Computed values

compound & space group & theory & result \\
\hline
Ti2LuNaO6 & Pmn2_1, No. 31 & HSEsol & computed band gap 4.13 eV \\
wurtsalt ZrZnN2 & P3m1, No. 156 & r²SCAN & phononic thermal conductivity κph parallel to the crystallographic a axis at 300 K from the BTE at the r2SCAN level 8.24 W/m-K; BTE-calculated b-direction phonon thermal conductivity κph at 300 K in r2SCAN 8.24 W/m-K; κL,c(300 K) from DFT (r2SCAN) + phonon BTE 7.34 W/m-K; κ-weighted median phonon MFP (r2SCAN, BTE, 300 K) 21.0 nm; direction-averaged phonon thermal conductivity of the isotopically pure crystal at 300 K from the Boltzmann transport equation with r2SCAN 8.12 W/m-K; four-phonon scattering rate of heat-carrying phonons normalized to their total rate at 300 K (Boltzmann equation, r2SCAN functional) 10.0 % \\